Simulation summary

- Al₄Au₃Ca₂Si₂(110) (space group Cmmm, #65), 12.2 Å film: MS0 computed E_gap 0.00 eV
- TlO₃Cl(112̄0) (space group R3m, #160), 11.9 Å film: HSE computed E_gap 5.62 eV